DFT results

According to r2SCAN, TlBi in P4/mmm (remark: doubtful: it relaxed to a cell whose proportions differ from the given one's by over 8%) has a density of electronic states g(E) within roughly 0.4 eV on either side of the Fermi level of 0.491 states/eV per atom. According to r2SCAN+SOC, AlW2Nb3 in #123 (at the lattice parameters of V3W2Al) has a density of electronic states g(E) within roughly 0.2 eV on either side of the Fermi level of 0.533 states/eV per atom. According to r2SCAN+D3(BJ), ZrSnPtSe6 in Cm has an a of 18.94 angstrom, a cell parameter along the b axis of 3.776 angstrom, a c of 6.101 angstrom, a volumetric mass density of 6.689 g cm⁻³, a mean nearest-neighbour distance of 2.587 angstrom and a β (conventional cell) of 90.57 °. At the MS2 level, InBSb2 in #21 (remark: doubtful: it includes the strain energy of another functional's geometry) shows a ΔE_f of 0.53 eV atom⁻¹. At the r2SCAN level, AlPtCaLa in #160 (remark: doubtful) shows an average Fermi velocity of 2.022 10⁵ m/s. According to rev-vdW-DF2, MoNbSSe3 in #156 has a ΔE_f of -0.82 eV atom⁻¹. According to PBEsol, Rh2CaO6 in #162 (remark: without LO-TO splitting) has a highest-frequency Γ mode without LO–TO splitting of 618 cm⁻¹. According to PBEsol, LuGaAl2S6 in R3m has a lowest optical phonon frequency at Γ (imaginary shown as negative) of 20.87 cm⁻¹.